DFT results

When the solute Co on the (111) surface of cubic Cu (Fm-3m) ((557) vicinal, no reconstruction, ⟨110⟩/{100} steps, terrace width 12.4 Å, Co terrace adatom (hcp hollow), Co–Co separation 7.6 Å along the step direction) is calculated with DFT-PBEsol (remark: not checked against measurements; on a coarse k-mesh), the relative energy ΔE with respect to the preferred terrace adatom site is 0.04 eV.